tetragonal double perovskite WZnSr2O6, hole transport by r2SCAN + spin-orbit coupling -> Seebeck coefficient at 600 K (doping 1e+18 per cm³) 782 μV/K, Seebeck coefficient at 600 K (doping 1e+19 per cm³) 584 μV/K, Seebeck coefficient at 600 K (doping 1e+20 per cm³) 386 μV/K, Seebeck coefficient at 600 K (doping 1e+21 per cm³) 196 μV/K
BiTeSe [#12], hole transport by r2SCAN + spin-orbit coupling (remark: The undoped crystal's own electrons and holes change the coefficient by 10 μV/K or more up to 10¹⁹ per cm³ at 600 K and up to 10²⁰ at 900 K, and the second set's often at heavier doping and lower temperature too. Those values hang on the gap, and on giving electrons and holes the same relaxation time. r2SCAN usually makes a gap too narrow. HSE06 gives these bands a gap of 0.33 eV) -> Seebeck coefficient at 600 K (doping 1e+18 per cm³) 71 μV/K, Seebeck coefficient at 600 K (doping 1e+19 per cm³) 264 μV/K, Seebeck coefficient at 600 K (doping 1e+20 per cm³) 214 μV/K, Seebeck coefficient at 600 K (doping 1e+21 per cm³) 86 μV/K